First-principles data

crystal & space group & case & functional & result \\
\hline
La$_{2}$AsTe & R$\bar{3}$m & under biaxial strain of +1% in the (11$\bar{2}$0) plane & PBEsol & D(E) averaged from about 0.2 eV below to about 0.2 eV above E$_{F}$ 0.445 states/eV per atom; mean Fermi velocity ⟨v$_{F}$⟩ 5.356 10⁵ m/s; strain energy 2.227 meV atom⁻¹; average in-plane normal stress (+ tensile, − compressive) 1.157 GPa \\
In$_{5}$AuBa & P4/mmm & - & WC & D(E) averaged from about 0.2 eV below to about 0.2 eV above E$_{F}$ 0.447 states/eV per atom \\